| compound | case | functional | remark | out-of-plane electric field E$_{film}$ (negative if opposed to the polarization P) [MV/cm] |
|---|---|---|---|---|
| shorted FeCAP made of (001)-oriented Pca21 Hf$_{0.5}$Zr$_{0.5}$O$_2$ and Mo(110) electrodes | 8 cation planes thick, ordered alloy, bcc Mo strained to fit the film, abrupt single-domain model, polarization counted from cubic fluorite, with Ta in place of the metal of the electrode's first plane at its top interface, polarized away from the top interface | r²SCAN+rVV10 | not checked against measurements | 1.1 |
| ferroelectric o-phase (Pca21) Hf$_{0.5}$Zr$_{0.5}$O$_2$ (001) layer between two grounded Ti-terminated TiN (111) contacts | 8 cation planes thick, ordered alloy, rock-salt TiN strained to fit the film, abrupt single-domain model, polarization counted from cubic fluorite, with 1/2 F added for each outermost cation at its top interface, polarized away from the top interface | r²SCAN+rVV10 | not checked against measurements | -1.5 |
| a shorted capacitor of polar (Pca21) Hf0.5Zr0.5O2 (001) between Rh(001) electrodes | 8 cation planes thick, ordered alloy, fcc Rh strained to fit the film, abrupt single-domain model, polarization counted from cubic fluorite | PBEsol on r²SCAN+rVV10 geometries | not checked against measurements; the electrode is strained by up to 6.2%; an electrode reconstructed | 3.7 |
| a shorted capacitor of polar (Pca21) Hf0.5Zr0.5O2 (001) between W(110) electrodes | 8 cation planes thick, ordered alloy, bcc W strained to fit the film, abrupt single-domain model, polarization counted from cubic fluorite, with Ru in place of the metal of the electrode's first plane at its top interface, polarized away from the top interface | r²SCAN+rVV10 | not checked against measurements | 0.5 |
| a shorted capacitor of polar (Pca21) ZrO2 (001) between Ti-ended TiN(111) electrodes | 8 cation planes thick, rock-salt TiN strained to fit the film, abrupt single-domain model, polarization counted from cubic fluorite, with 1/2 O added and 1/2 H added for each outermost cation at its top interface, polarized away from the top interface | TASK on r²SCAN+rVV10 geometries | not checked against measurements; a band edge is near the Fermi level in r2SCAN+rVV10, so carriers may spill into the film | -4.7 |
| shorted FeCAP made of (111)-oriented Pca21 HfO$_2$ and Ru(0001) electrodes | 6 cation planes thick, hcp Ru strained to fit the film, abrupt single-domain model, polarization counted from cubic fluorite, with 1/2 N added for each outermost cation at its top interface, polarized toward the top interface | TASK on r²SCAN+rVV10 geometries | not checked against measurements | 2.6 |
| short-circuited metal-insulator-metal stack (metal: Mo(110), insulator: wurtzite Al$_{0.67}$Sc$_{0.33}$N(0001)) | 8 cation planes thick, ordered alloy with zigzag chains of the rarer cation, bcc Mo strained to fit the film, abrupt single-domain model, with Nb in place of the metal of the electrode's first plane at its top interface, polarized away from the top interface | r²SCAN+rVV10 | not checked against measurements | 4.5 |
| ferroelectric o-phase (Pca21) Hf$_{0.5}$Zr$_{0.5}$O$_2$ (001) layer between two grounded Ta-terminated TaN (111) contacts | 8 cation planes thick, ordered alloy, rock-salt TaN strained to fit the film, abrupt single-domain model, polarization counted from cubic fluorite, with 1/2 O removed for each outermost cation at its top interface, polarized away from the top interface | r²SCAN+rVV10 | not checked against measurements; an electrode reconstructed | 3.2 |